{"formula": "Nb", "sg": "Pm-3n", "xc": "r2SCAN", "net magnetic moment μ [μ_B/atom]": 0.00}
{"formula": "Ca4IrPd", "sg": "C2/c", "xc": "r2SCAN", "net magnetic moment μ [μ_B/atom]": 0.00}
{"formula": "ZrRhAs", "sg": "Pnma", "xc": "r2SCAN", "net magnetic moment μ [μ_B/atom]": 0.00}
{"formula": "cesium stannate", "sg": "Cmcm", "xc": "HSE06", "net magnetic moment μ [μ_B/atom]": 0.00}
{"formula": "LiCa5V3O9", "sg": "Cm", "xc": "HSE06", "remark": "the magnetic order is undecided", "net magnetic moment μ [μ_B/atom]": 0.11}
{"formula": "ordered Mg0.25Cd0.75S", "sg": "Pm-3m", "xc": "r2SCAN+rVV10", "net magnetic moment μ [μ_B/atom]": 0.00}
{"formula": "LaYV2O6", "sg": "P2_1/m", "xc": "r2SCAN", "net magnetic moment μ [μ_B/atom]": 0.00}
{"formula": "Sn2BiTe", "sg": "R-3m", "xc": "PBEsol", "net magnetic moment μ [μ_B/atom]": 0.00}
{"formula": "Ba3Sc4O9", "sg": "R-3", "xc": "r2SCAN+rVV10", "net magnetic moment μ [μ_B/atom]": 0.00}
{"formula": "Ba4Lu3HO7Br2", "sg": "I4mm", "xc": "HSEsol", "net magnetic moment μ [μ_B/atom]": 0.00}
{"formula": "Cs2CuAlCl5F", "sg": "P2_1/m", "xc": "HSE06", "net magnetic moment μ [μ_B/atom]": 0.00}
{"formula": "HfTiC", "sg": "F-43m", "xc": "r2SCAN", "net magnetic moment μ [μ_B/atom]": 0.00}